Computed values

Si3Ge (P-4m2) with Pb on 6.25% of the Ge sites (7.5×10²⁰ cm⁻³), ordered alloy, periodic array of neutral dopants, at the undoped r2SCAN lattice, no spin-orbit coupling / DFT (r2SCAN) (remark: not checked against measurements) / VBM energy of the doped crystal relative to the pristine VBM, after alignment at the host cores: 0.047 eV / spectral weight retained by the valence band edge: 97 % / percentage contribution of lead to the valence band maximum (VBM): 3.7 % / CBM energy of the doped crystal relative to the pristine CBM, after alignment at the host cores: -0.048 eV / Bloch character retained by the conduction band edge: 97 % / percentage contribution of lead to the conduction band minimum (CBM): 5.0 %
monoclinic HfO2(010) between Mo(110) electrodes with 5.6 more O per nm², Mo atom (bonded to 1 H at 1.84 Å and 10 Mo at 2.63 to 3.17 Å; bonded to the added H; 2.0 Å into the electrode from the electrode's outer plane) at interstitial H (3.3 Å into the electrode from the electrode's outer plane) in a stack / LAK ΔSCF on r2SCAN geometries (remark: atoms' shifts narrowly missed their lab check; one small model of the interface) / Mo 3d core-level shift relative to the same atom in the defect-free structure: 0.01 eV
bare cobalt (0001) substrate, band of the antisymmetric Mo-F stretch of F bonded to Co and Mo (one mode per cell) at the reacting site after the step MoF6 → MoF5* + F*, 0.8 nm² per periodic cell / r2SCAN+rVV10 (remark: such values missed their lab check in r2SCAN+rVV10; the product may have lower forms) / harmonic frequency: 520 cm-1
amorphous oxide of In and Zn in the atomic ratio 1:2, Zn atom (neighbours O at 1.83, 1.83 and 2.00 Å; nearest metal Zn at 2.98 Å; 2.14 Å from the defect) at an O vacancy (charge +2; the missing O was bonded to 1 In and 3 Zn; nearest metals Zn at 2.1 Å, Zn at 2.3 Å, In at 2.6 Å, Zn at 2.9 Å and Zn at 2.9 Å) / LAK ΔSCF on r2SCAN geometries (remark: not checked against measurements; a learned potential made the glass; without the cell's charged background, about 0.2 eV higher per unit of positive charge) / ΔBE(Zn 2p) relative to the Zn mean in the defect-free film: 0.81 eV
α-cristobalite SiO2(101) surface with 4.9 F atoms per nm², recoil ejection of SiF from the surface, kick 50° from the outward normal at a random open azimuth to the group SiF as a whole, which has 3 Si-O bonds to the surface and whose Si lies 1.45 Å below the highest atom, 1.63 nm² cell at 0 K, one trajectory after a recoil of 29.55 eV / r2SCAN molecular dynamics / normal translational energy of SiF at t = 7.44 fs: 9.78 eV / normal translational energy of SiF at t = 17.27 fs: 5.60 eV / normal translational energy of SiF at t = 28.75 fs: 3.98 eV / normal translational energy of SiF at t = 40.65 fs: 3.32 eV / normal translational energy of SiF at t = 55.91 fs: 2.70 eV / normal translational energy of SiF at t = 71.71 fs: 1.88 eV
cubic Y2O3 [Ia-3], Si on Y's site next to Zr on Y's site, charge +1, spin 1/2, on the Y site with 6 O at a mean 2.28 Å and the Y site with 6 O at a mean 2.28 Å, about C1 symmetry, nucleus: Si with 4 O at 1.66 to 1.69 Å, part of the defect, 3.84 Å from the atom with the most spin / hybrid DFT (HSE06) (remark: this charge is never the stable one; the isotropic part lacks core polarization) / isotropic HFCC of ²⁹Si: -21.8 MHz / A_dip(²⁹Si) (A∥ = A_iso + 2A_dip): -0.87 MHz
interstitial In in amorphous Ni55W45, geometry-optimized from the largest cavities, site average / PBEsol on r2SCAN geometries (remark: the same calculation in r2SCAN missed its lab check; a learned potential made the glass; other atoms move most in some hops; some hops end in hardly any well; single hops understate the barrier to diffusion) / lowest single-hop migration barrier: 2.29 eV
InGaZnO4 quenched into the amorphous state at 3 K ps⁻¹, O vacancy holding two H (charge 0) / DFT (r2SCAN) (remark: not checked against measurements; a learned potential made the glass; with the core hole its sign may differ; some sites include a lasting rearrangement of the glass) / initial-state O 1s binding energy shift (averaged over O atoms within 4 Å of the defect, relative to the same atoms in the defect-free structure, mean of 8 sites): 0.00 eV / ΔBE(O 1s) (initial state, with defect minus without for the same atoms, mean over O at r ≤ 4 Å from the defect, min over 8 sites): -0.13 eV / O 1s core-level shift ΔE_B in the initial-state approximation, averaged over all O within 4 Å of the defect and referenced to those atoms without the defect (highest value among 8 sites): 0.15 eV / spread (1σ) of the initial-state O 1s BE shift among 8 sites, each the average over O atoms within 4 Å of the defect, relative to the same atoms in the defect-free structure: 0.10 eV
Al(CH3)3F on Al-terminated D0₂₃-ZrAl3(110) / r2SCAN+rVV10//rev-vdW-DF2 (remark: the same calculation in rev-vdW-DF2 missed its lab check) / formation energy referenced to solid Al and gas-phase CH4, HF and H2: -0.94 eV
isolated Co(ads) at step B (triangular microfacet) of Ru(0001) / transition-state theory on r2SCAN+rVV10 with PBEsol's prefactor (remark: this method missed its lab check on barriers; the program warned about an electronic state; the slab's magnetism may be an artefact) / terrace site-to-site jump frequency per path at 25 °C: 1.1e+09 s⁻¹ / terrace site-to-site jump frequency per path at 100 °C: 5.6e+09 s⁻¹ / terrace site-to-site jump frequency per path at 250 °C: 3.5e+10 s⁻¹ / terrace site-to-site jump frequency per path at 400 °C: 9.7e+10 s⁻¹
wurtzite GaN, Be on the Ga site (Be_{Ga}), charge 0, spin 1/2, about C3v symmetry, nucleus: Ga with 4 N at 1.95 to 1.97 Å, 5.13 Å from the atom with the most spin, mean of 3 alike / DD-PBE0 on HSE06 geometries (remark: the isotropic part lacks core polarization) / isotropic hf interaction constant a of ⁶⁹Ga: -3.61 MHz / Ga-69 dipolar hyperfine constant A_dip (A∥ = A_iso + 2A_dip): 1.54 MHz
amorphous oxide of Ga and Zn in the atomic ratio 1:5, Zn atom (bonded to 4 O at 1.95 to 2.09 Å), non-defective cell, melt-quench realization 7 / r2SCAN with semicore states (remark: such values missed their lab check; a learned potential made the glass; the sign means little, as η is near 1) / C_Q(⁶⁷Zn): 17.6 MHz